formula, system, method, remark, soft-mode frequency along a [cm-1], soft-mode frequency along b [cm-1], soft-mode frequency along c [cm-1], soft-mode share of the ionic permittivity along a, soft-mode share of the ionic permittivity along b, soft-mode share of the ionic permittivity along c
perovskite-type SrTiO₃ in which niobium replaces 1 of the titanium atoms and nitrogen replaces 1 of the oxygen atoms in 4 formula units, "lowest-energy config. found, stress = 0, SG P1, pseudocubic a ≤ b ≤ c", PBEsol, "the same calculation in r2SCAN+rVV10 missed its lab check; functionals disagree on whether it's polar; the cell is polar, so this may be a frozen ferroelectric's response; omits the quantum motion that keeps real SrTiO3 non-polar", 41, 41, 144, 0.42, 0.40, 0.28
rutile TiO₂ with 1 Al_Ti and 1 H_i per 8-f.u. cell, "energetically most favorable arrangement found, stress-free (P1), referred to the ideal rutile cell with a ≤ b", LDA, the same calculation in r2SCAN+rVV10 missed its lab check; undoped rutile TiO2 comes out much too soft, 47, 47, 110, 0.32, 0.36, 0.21
rutile TiO2 with 2 Ga for Ti and 1 O vacancy in 8 formula units, "lowest arrangement found, (101) film clamped to the lattice of SnO2, space group P1, the ideal rutile cell's axes", LDA, "the same calculation in r2SCAN+rVV10 missed its lab check; for one orientation of the dopants; the cell is polar, so this may be a frozen ferroelectric's response; r2SCAN+rVV10 missed a lab check of how strain shifts anatase's soft mode; undoped rutile TiO2 comes out much too soft", 74, 74, 104, 0.26, 0.19, 0.38
rutile TiO₂ with 4 Ti replaced by Ce in a supercell of 8 formula units, "single SQS, zero stress, space group P1, ideal rutile axes with a ≤ b", PBEsol, "the same calculation in r2SCAN+rVV10 missed its lab check; the rutile cell is partly reconstructed; the cell is polar, so this may be a frozen ferroelectric's response; undoped rutile TiO2 comes out much too soft", 182, 250, 231, 0.17, 0.10, 0.19
"Al-substituted rutile TiO₂ (16-f.u. supercell, 4 Al_Ti, 2 oxygen vacancies)", "lowest-energy config. found, stress = 0, SG C2/m, ideal rutile axes a ≤ b", r2SCAN+rVV10, this method missed its lab check; undoped rutile TiO2 comes out much too soft, 277, 222, 172, 0.16, 0.11, 0.20
superlattice built from repeated rutile TiO₂/HfO₂ (110) bilayers, "repeated bilayers of 3 and 1 cation planes, free of stress, Pm symmetry, axes follow the ideal rutile cell, labeled so that a ≤ b", LDA, "the same calculation in r2SCAN+rVV10 missed its lab check; the rutile cell can't hold a distortion that may lower it; the cell is polar, so this may be a frozen ferroelectric's response; its symmetry isn't settled; undoped rutile TiO2 comes out much too soft", 128, 128, 46, 0.58, 0.58, 0.26
rutile TiO₂ with 1 Ti replaced by Hf in a supercell of 8 formula units, "(110) film coherently strained to RuO₂, space group P1, ideal rutile axes with a ≤ b", PBEsol, "the same calculation in r2SCAN+rVV10 missed its lab check; functionals disagree on how polar it is; for one orientation of the dopants; the cell is polar, so this may be a frozen ferroelectric's response; r2SCAN+rVV10 missed a lab check of how strain shifts anatase's soft mode; undoped rutile TiO2 comes out much too soft", 46, 46, 34, 0.25, 0.48, 0.15
r-TiO₂ (rutile phase), "(110) film at -0.5% biaxial strain, space group Imma, the ideal rutile cell's axes a ≤ b", r2SCAN+rVV10, this method missed its lab check; its symmetry isn't settled; r2SCAN+rVV10 missed a lab check of how strain shifts anatase's soft mode; undoped rutile TiO2 comes out much too soft, 104, 104, 91, 0.67, 0.67, 0.22
layered Ruddlesden-Popper perovskite Ba₂TiO₄, "(001) epilayer, biaxial strain -2%, SG I4/mmm, ideal R-P axes, a ≤ b", r2SCAN+rVV10, this method missed its lab check; r2SCAN+rVV10 missed a lab check of how strain shifts anatase's soft mode, 140, 140, 187, 0.95, 0.95, 0.52
"BaTiO₃ (perovskite, 8 f.u.) with Ga-for-Ti substitution (×2) and O vacancy (×1)", "most favorable arrangement found, cell and ions relaxed, space group P4mm, referred to pseudo-cubic axes a ≤ b ≤ c", r2SCAN+rVV10, "this method missed its lab check; the cell is polar, so this may be a frozen ferroelectric's response", 45, 45, 163, 0.96, 0.96, 0.27
layered Ruddlesden-Popper perovskite Ca₂HfO₄, "(001) thin film, 0% biaxial epitaxial strain, Pbca symmetry, a ≤ b along the ideal Ruddlesden-Popper cell axes", LDA, the same calculation in r2SCAN+rVV10 missed its lab check; r2SCAN+rVV10 missed a lab check of how strain shifts anatase's soft mode, 89, 89, 191, 0.14, 0.14, 0.27
perovskite-type SrTiO₃ in which tantalum replaces 1 of the titanium atoms and nitrogen replaces 1 of the oxygen atoms in 4 formula units, "lowest-energy config. found, stress = 0, SG P4, pseudocubic a ≤ b ≤ c", r2SCAN+rVV10, "this method missed its lab check; the cell is polar, so this may be a frozen ferroelectric's response; omits the quantum motion that keeps real SrTiO3 non-polar", 71, 71, 127, 0.20, 0.20, 0.22
rutile cell of 12 TiO₂ formula units with 2 Ti replaced with Al and 1 O atom removed, "lowest-energy config. found, stress = 0, SG Pm, ideal rutile axes a ≤ b", LDA, "the same calculation in r2SCAN+rVV10 missed its lab check; the cell is polar, so this may be a frozen ferroelectric's response; undoped rutile TiO2 comes out much too soft", 93, 93, 51, 0.26, 0.26, 0.48
a (001) superlattice of rutile TiO2 and HfO2, "7 and 1 cation planes in turn, stress-free, space group Pmna, the ideal rutile cell's axes a ≤ b", PBEsol, the same calculation in r2SCAN+rVV10 missed its lab check; undoped rutile TiO2 comes out much too soft, 46, 46, 62, 0.21, 0.21, 0.66
superlattice built from repeated rutile TiO₂/SiO₂ (100) bilayers, "5/1 cation-layer period, stress-free, P2/m symmetry, axes of the parent rutile cell", LDA, the same calculation in r2SCAN+rVV10 missed its lab check; undoped rutile TiO2 comes out much too soft, 159, 191, 144, 0.14, 0.65, 0.66
perovskite-phase NdLuO₃, "Pnma phase, no external stress, a ≤ b ≤ c in pseudocubic notation", r2SCAN+rVV10, this method missed its lab check, 137, 137, 91, 0.17, 0.17, 0.36